First-principles data

## IrAl3 (space group P63/mmc, no. 194), Pb atom occupying an Al lattice site (3-fold site), 1.85% Pb
hybrid DFT (HSE06) results
DOS within ~0.4 eV of EF: 0.133 states/eV per atom

## CrTi2Ge2 (space group P4/mbm, no. 127), Zr atom occupying a Ti lattice site, 1 in 12
hybrid DFT (HSE06) results
DOS within ~0.4 eV of EF: 0.320 states/eV per atom

## TaHf2S4TeSe (space group Cm, no. 8)
r2SCAN+rVV10 results
DOS within ~0.4 eV of EF: 0.447 states/eV per atom
enthalpy of mixing ΔH_mix from the Cm end members TaHf2S4Se2 and TaHf2S4Te2: -1.588 meV atom⁻¹

## Hf6NiSe2 (space group P31m, no. 157), neutral Ni self-interstitial, 27-atom cell
TM results
DOS within ~0.4 eV of EF: 0.661 states/eV per atom

## Zr3NbCu2 (space group P4/mmm, no. 123), neutral Cu vacancy, 24-atom cell
SOGGA11 results
DOS within ~0.4 eV of EF: 1.222 states/eV per atom

## Ni3Zn3Ga (space group R-3m), Si substituting for Ga, 1 in 4
SCAN+rVV10 results
DOS within ~0.4 eV of EF: 0.440 states/eV per atom

## HfZrBi (space group Pnma, no. 62), Mg atom occupying a Bi lattice site, 1 in 8
MS-B86bl results
DOS within ~0.4 eV of EF: 0.881 states/eV per atom

## Hf4Ti3C2N5 (space group R3m, no. 160), P atom occupying a N lattice site (site 2 of 5), 20% P
r2SCAN+SOC results
DOS within ~0.4 eV of EF: 0.320 states/eV per atom

## PdNiIn2 (space group Fm-3m, no. 225), neutral Ni vacancy, 32-atom cell
DFT (r2SCAN) results
DOS within ~0.4 eV of EF: 0.408 states/eV per atom

## ScHf5N5 (space group P-1, no. 2), As atom occupying a N lattice site (site 1 of 3), 1 in 15
hybrid DFT (HSE06) results
DOS within ~0.4 eV of EF: 0.261 states/eV per atom

## Ti2MoCu (space group Fm-3m, no. 225), neutral Cu vacancy, 32-atom cell
DFT-PBEsol results
DOS within ~0.4 eV of EF: 0.803 states/eV per atom

## A15 Ti3Au, Na atom occupying an Au lattice site, 1 in 8
HSE12s results
DOS within ~0.4 eV of EF: 0.676 states/eV per atom